DFT results

[r2SCAN, from the elastic constants] potassium gallium oxide (K3GaO3) (space group C2/m): polycrystalline longitudinal sound velocity = 4.66 km/s, polycrystalline transverse sound velocity = 2.41 km/s, Debye temperature θ_D calculated from elastic constants = 301 K